DFT results

Calculations on Zr3Lu4O12 (P-1, No. 2) with DFT (r2SCAN) yield a density ρ of 7.95 g/cc, a formation energy with respect to competing phases of -20 meV atom⁻¹ and a cohesive energy of 7.39 eV atom⁻¹.
In experiments on NaCaPO4 (buchwaldite), the density is 3.21 g/cm³. With DFT (r2SCAN), we obtain for sodium calcium orthophosphate (NaCaPO4) (Cmcm, No. 63) a density ρ of 2.99 g/cc, a formation energy with respect to competing phases of 11 meV atom⁻¹ and a cohesive energy of 5.42 eV atom⁻¹.
Calculations on NiZr2As2 (P63/mmc, No. 194) with DFT (r2SCAN) yield a density ρ of 7.41 g/cc, a formation energy with respect to competing phases of -32 meV atom⁻¹, a cohesive energy of 5.50 eV atom⁻¹ and an electronic DOS g(EF) of 0.16 per eV per atom.
Calculations on ordered Mg0.8Zn0.2O (C2/m, No. 12) with DFT (r2SCAN) yield a density ρ of 4.30 g/cc, a formation energy with respect to competing phases of 18 meV atom⁻¹ and a cohesive energy of 4.94 eV atom⁻¹.
With DFT (r2SCAN), we obtain for GaTcFe2 (I4/mmm, No. 139) a density ρ of 8.95 g/cc, a formation energy with respect to competing phases of 169 meV atom⁻¹, a cohesive energy of 4.59 eV atom⁻¹ and an electronic DOS g(EF) of 0.78 per eV per atom.
With r2SCAN+U, we obtain for cupric chromate (CuCrO4) (P-1, No. 2) a density ρ of 3.98 g/cc and a formation energy with respect to competing phases of -35 meV atom⁻¹.
Calculations on Pt7Mn3 (Cmmm, No. 65) with DFT (r2SCAN) yield a density ρ of 17.01 g/cc, a formation energy with respect to competing phases of 6 meV atom⁻¹, a cohesive energy of 5.50 eV atom⁻¹ and an electronic DOS g(EF) of 0.60 per eV per atom.
With DFT (r2SCAN), we obtain for Ga5Cu6 (Cm, No. 8) a density ρ of 8.11 g/cc, a formation energy with respect to competing phases of 112 meV atom⁻¹, a cohesive energy of 3.42 eV atom⁻¹ and an electronic DOS g(EF) of 0.26 per eV per atom.
With DFT (r2SCAN), we obtain for Rb2B2Se7 (C2/c, No. 15) a density ρ of 3.89 g/cc, a formation energy with respect to competing phases of -17 meV atom⁻¹ and a cohesive energy of 3.49 eV atom⁻¹.
Experiment gives Th3B2C3 (P2/m) a density of 9.94 g/cm³ (from unit cell). With r2SCAN+rVV10, we obtain for Th3B2C3 (P2/m) a density ρ of 9.76 g/cc, a cohesive energy of 7.40 eV atom⁻¹ and an electronic DOS g(EF) of 0.295 per eV per atom.
Calculations on Ga3Fe3Mn2 (C2/m, No. 12) with DFT (r2SCAN) yield a density ρ of 7.69 g/cc, a cohesive energy of 3.73 eV atom⁻¹ and an electronic DOS g(EF) of 0.387 per eV per atom.
With DFT (r2SCAN), we obtain for CuSi2P3 (Cc, No. 9) a density ρ of 3.30 g/cc, a formation energy with respect to competing phases of -100 meV atom⁻¹ and a cohesive energy of 4.17 eV atom⁻¹.
Calculations on CoAgF6 (P-1, No. 2) with r2SCAN+U yield a density ρ of 4.45 g/cc and a formation energy with respect to competing phases of 15 meV atom⁻¹.
In experiments on FeMn2SbO6 (ilmenite type, R-3), the density is 5.63 g/cm³. With r2SCAN+U, we obtain for FeMn2SbO6 (R3, No. 146) a density ρ of 5.58 g/cc and a formation energy with respect to competing phases of -17 meV atom⁻¹.
With DFT (r2SCAN), we obtain for Ga2AgTe3I (Cm, No. 8) a density ρ of 5.36 g/cc, a formation energy with respect to competing phases of 21 meV atom⁻¹ and a cohesive energy of 2.77 eV atom⁻¹.
Calculations on Ga5NiSc (P4/mmm, No. 123) with DFT (r2SCAN) yield a density ρ of 6.73 g/cc, a formation energy with respect to competing phases of -5 meV atom⁻¹, a cohesive energy of 3.73 eV atom⁻¹ and an electronic DOS g(EF) of 0.34 per eV per atom.
Calculations on ilmenite-type VCuO3 (R-3, No. 148) with DFT (r2SCAN) yield a density ρ of 5.47 g/cc, a formation energy with respect to competing phases of -6 meV atom⁻¹ and a cohesive energy of 5.32 eV atom⁻¹.
With DFT (r2SCAN), we obtain for Al8Zr3Y (R3m, No. 160) a density ρ of 4.40 g/cc, a formation energy with respect to competing phases of 22 meV atom⁻¹, a cohesive energy of 4.74 eV atom⁻¹ and an electronic DOS g(EF) of 0.42 per eV per atom.
Calculations on Cr10SrO15 (Cmce, No. 64) with DFT (r2SCAN) yield a density ρ of 5.23 g/cc, a formation energy with respect to competing phases of 61 meV atom⁻¹, a cohesive energy of 5.43 eV atom⁻¹ and an electronic DOS g(EF) of 0.29 per eV per atom.
Calculations on AgLi2F6 (P42/mnm, No. 136) with DFT (r2SCAN) yield a density ρ of 3.88 g/cc, a formation energy with respect to competing phases of -3 meV atom⁻¹ and a cohesive energy of 3.22 eV atom⁻¹.
In the lab, ZrNI (Pmmn) shows a density of 5.31 g/cm³ (FeOCl type, X-ray density, X-ray powder diffraction). Calculations on α-zirconium nitride iodide with r2SCAN+rVV10 yield a density ρ of 5.30 g/cc, a formation energy with respect to competing phases of -130 meV atom⁻¹ and a cohesive energy of 5.74 eV atom⁻¹.
With DFT (r2SCAN), we obtain for La3ScO6 (Ia-3) a density ρ of 5.57 g/cc and a cohesive energy of 6.93 eV atom⁻¹.
With r2SCAN+rVV10, we obtain for Be3ZnTe4 (I-42m, No. 121) a density ρ of 5.27 g/cc, a formation energy with respect to competing phases of 10 meV atom⁻¹ and a cohesive energy of 3.39 eV atom⁻¹.
Calculations on BiInTi6 (Amm2, No. 38) with DFT (PBEsol) yield a density ρ of 7.12 g/cc and an electronic DOS g(EF) of 0.82 per eV per atom.